First-principles data

Ca_ad on free-standing ML 2H-WSe2 | HSE06 hybrid DFT (remark: such values missed their lab check) | (+/2+) charge transition level above the VBM: 0.24 eV | (+/2+) charge transition level below the CBM: 1.84 eV | vacuum-referenced (+2/+1) charge transition level: -5.24 eV | (0/+) charge transition level above the VBM: 1.48 eV | (0/+) charge transition level below the CBM: 0.59 eV | vacuum-referenced (+1/0) charge transition level: -3.99 eV
Si2CN4 [No. 41], manganese replacing silicon (MnSi) | DD-RSH-CAM (remark: less sure for a partly filled d or f shell; this method missed its lab check) | (0/+) charge transition level above the VBM: 1.14 eV | (0/+) charge transition level below the CBM: 6.32 eV | (−/0) charge transition level above the VBM: 1.83 eV | (−/0) charge transition level below the CBM: 5.63 eV | (2−/−) charge transition level above the VBM: 3.32 eV | (2−/−) charge transition level below the CBM: 4.14 eV
bixbyite In2O3 [Ia-3], Ru on In's site, on the In site with 6 O neighbours at a mean 2.18 Å, net spin 3 μB at charge +2 and 2 μB at charge +1 | r2SCAN meta-GGA (remark: this method missed its lab check) | (+/2+) charge transition level above the VBM: 0.96 eV | (+/2+) charge transition level below the CBM: 0.71 eV
hexagonal La2O3, iron replacing lanthanum (FeLa), net spin 5 μB at charge +4 and 4 μB at charge +3 | r2SCAN meta-GGA (remark: the same atoms are lower as another defect; the spin is unsure; may be a broken-symmetry spin state; one charge would lose its carrier to a band; the host itself traps this carrier about as well; this method missed its lab check) | (3+/4+) charge transition level above the VBM: -0.05 eV | (3+/4+) charge transition level below the CBM: 4.28 eV
4H-SiC, silicon–vacancy defect pair (SiC–VC), on the quasi-cubic site of C and the quasi-cubic site of C, net spin 1 μB at charge -1 and 0 μB at charge -2 | HISS (remark: the same atoms are lower as another defect; it has rearranged away from the named sites; this method missed its lab check) | (2−/−) charge transition level above the VBM: 3.07 eV | (2−/−) charge transition level below the CBM: 0.61 eV
baddeleyite (ZrO2), copper replacing zirconium (CuZr), net spin 1 μB at charge -2 and 0 μB at charge -3 | HSE06 hybrid DFT | (3−/2−) charge transition level above the VBM: 4.14 eV | (3−/2−) charge transition level below the CBM: 1.15 eV
c-BN, vanadium replacing boron, net spin 0 μB at charge +2 and 1 μB at charge +1 | r2SCAN meta-GGA (remark: this method missed its lab check) | (+/2+) charge transition level above the VBM: 0.09 eV | (+/2+) charge transition level below the CBM: 4.91 eV
wurtzite BeO [P63mc], B on Be's site, net spin 1 μB at charge 0 and 0 μB at charge -1 | DD-r2SCAN (remark: one charge is never the lowest (negative U)) | (−/0) charge transition level above the VBM: 8.11 eV | (−/0) charge transition level below the CBM: 3.60 eV
MgZn3Se4 [No. 215], tellurium replacing selenium (TeSe), an ordered alloy | DD-RSH-CAM (remark: a charge may not be stable) | (0/2+) charge transition level above the VBM: 0.21 eV | (0/2+) charge transition level below the CBM: 3.16 eV
Si2N2O [No. 36], fluorine–fluorine defect pair (FO–FO), in its lowest form at each charge | DD-r2SCAN (remark: the pair may not be bound; its two charges lie on unlike sites or axes; not checked against measurements) | (0/2+) charge transition level above the VBM: 4.25 eV | pressure coefficient of the energy separation from the VBM up to the (+2/0) level: -9 meV/GPa | rate of change with pressure of E_C − E_T for the (+2/0) level: 72 meV/GPa
MgO [Fm-3m], Au on Mg's site, net spin 2 μB at charge +1 and 1 μB at charge 0 | DD-r2SCAN (remark: the spin is unsure) | (0/+) charge transition level above the VBM: 3.42 eV | (0/+) charge transition level below the CBM: 5.20 eV
zircon-type ZrSiO4, strontium replacing silicon (SrSi) | r2SCAN with HSE06 band edges + a polaron self-interaction correction (remark: a charge may not be stable; the host's gap may be too narrow; the carriers probably lie mostly on the host's atoms) | (2−/−) charge transition level above the VBM: 2.58 eV | (2−/−) charge transition level below the CBM: 3.87 eV
corundum (Al2O3), magnesium–silicon defect pair (MgAl–SiAl), in its lowest form at each charge | HSE06 hybrid DFT (remark: its two charges lie on unlike sites or axes; not checked against measurements) | (0/+) charge transition level above the VBM: 0.35 eV | pressure coefficient of the energy separation from the VBM up to the (+1/0) level: -11 meV/GPa | rate of change with pressure of E_C − E_T for the (+1/0) level: 62 meV/GPa
Si, fluorine–oxygen defect pair (F_i–O_i), net spin 1 μB at charge 0 and 0 μB at charge -1, in a metastable form at charge 0 | r2SCAN meta-GGA (remark: one charge is never the lowest (negative U); this method missed its lab check) | (−/0) charge transition level above the VBM: 0.07 eV | (−/0) charge transition level below the CBM: 0.70 eV
GaAl3P4 [No. 215], hydrogen replacing phosphorus (HP), an ordered alloy | r2SCAN with HSE06 band edges (remark: a charge may not be stable) | (−/0) charge transition level above the VBM: 2.12 eV | (−/0) charge transition level below the CBM: 0.18 eV | (2−/−) charge transition level above the VBM: 2.29 eV | (2−/−) charge transition level below the CBM: 0.02 eV
beta-Si3N4, carbon–hafnium defect pair (CSi–HfSi), net spin 1 μB at charge -1 and 0 μB at charge -2 | HSE06 hybrid DFT (remark: it has rearranged away from the named sites) | (2−/−) charge transition level above the VBM: 3.88 eV | (2−/−) charge transition level below the CBM: 1.88 eV
interstitial In in amorphous Zr2Al2O7, mean over cells' lowest sites | DD-PBE0 on r2SCAN geometries (remark: not checked against measurements; a learned potential made the glass) | (+/3+) charge transition level above the VBM: 3.81 eV
monoclinic As2Se3 [P21/c], Cd on As's site, on the 4e site with 3 Se neighbours at a mean 2.42 Å | r2SCAN+rVV10 with HSE06 band edges (remark: this method missed its lab check) | (−/+) charge transition level above the VBM: 0.57 eV | (−/+) charge transition level below the CBM: 1.42 eV
interstitial Ag in amorphous Al3O3N, mean over cells' lowest sites | r2SCAN meta-GGA (remark: not checked against measurements; a learned potential made the glass) | (−/+) charge transition level above the VBM: 2.82 eV
tetragonal GeO2, mercury replacing germanium (HgGe), net spin 0 μB at charge +2 and 1 μB at charge +1 | r2SCAN meta-GGA (remark: one charge would lose its carrier to a band; this method missed its lab check) | (+/2+) charge transition level above the VBM: -0.50 eV | (+/2+) charge transition level below the CBM: 3.01 eV
cristobalite-like GeSe2 [No. 122], ruthenium replacing germanium (RuGe) | G0W0 from r2SCAN + r2SCAN+rVV10 relaxation energies (remark: less sure for a partly filled d or f shell; not converged with the cell's size; not checked against measurements) | (0/+) charge transition level above the VBM: 0.84 eV
an adatom of Nb on free-standing monolayer 2H-MoS2 | rev-vdW-DF2 (remark: such values missed their lab check) | (+/2+) charge transition level above the VBM: -0.38 eV | (+/2+) charge transition level below the CBM: 2.10 eV | vacuum-referenced (+2/+1) charge transition level: -6.54 eV
orthorhombic Sb2Se3 [Pnma], interstitial Ta | DD-RSH-CAM (remark: a lower state may be missing; the guest may have taken a host atom's site; spin-orbit coupling matters here, and is left out; less sure for a partly filled d or f shell; an unsure finite-size correction; this method missed its lab check) | (2+/5+) charge transition level above the VBM: 0.71 eV | (2+/5+) charge transition level below the CBM: 0.66 eV
alpha-AlF3 [No. 167], manganese interstitial (Mn_i) | r2SCAN with HSE06 band edges (remark: a lower state may be missing; less sure for a partly filled d or f shell; the host's gap may be too narrow; the guest may have taken a host atom's site) | (−/+) charge transition level above the VBM: 8.73 eV | (−/+) charge transition level below the CBM: 1.78 eV